Computed values

crystal & symmetry & system & theory & result \\
\hline
monoclinic AuB$_3$As$_3$ & Pm & - & PET-MAD-S 1.6 (machine-learned potential) & volume 18.4 Å3/atom \\
monoclinic PdPt$_4$ & C2/m & - & DFT (LDA) & DOS near E$_F$ (about ±0.2 eV) 1.818 states/eV per atom \\
orthorhombic HfTiO$_4$ & Cmmm & under biaxial strain of +0.8% in the (001) plane & GLLB-SC & hole effective mass m$_h$* harmonically averaged over directions 2.640 m₀ \\
rhombohedral AlScO$_3$ & R3 & ε$_{biax}$ = -1.5% in the (0001) plane, all other strains zero & DFT (LDA) & calculated bandgap energy 4.40 eV \\
wurtzite BeO & - & ε = +3% along [0001], all other strain components zero & DFT-PBEsol & E(ε) − E(0) 8.452 meV per atom; σ$_{uniaxial}$ (tensile > 0) 13.33 GPa \\
rhombohedral ZnSnTe$_2$ & R$\bar{3}$m & - & PET-OMat-S (machine-learned potential) & C44 15.36 GPa; Poisson's ratio ν$_H$ in the Hill approximation 0.347; polycrystalline longitudinal elastic wave velocity v$_l$ 3.143 km/s; transverse acoustic velocity v$_T$ in polycrystalline form 1.522 km/s; elastic Debye temperature θ$_D$ 167.6 K \\
CaZn3O4 & Amm2 & - & MACE-MPA-0+D3(BJ) (machine-learned potential) & volume 13.4 Å3/atom \\
GaAl3As4 & Cm & - & DFT-r2SCAN & hole effective mass m$_h$* harmonically averaged over directions 0.275 m₀ \\